First-principles data

r2SCAN-L run on HfNb₆AlC₄ in No. 187, point defect Hf(Nb)⁰ (site 2 of 3), 48 atoms per supercell finished: density of states within about 0.4 eV of the Fermi level = 0.460 states/eV per atom
r2SCAN+rVV10 run on Ta2WCo9 in P4/mmm finished: density of states within about 0.4 eV of the Fermi level = 0.758 states/eV per atom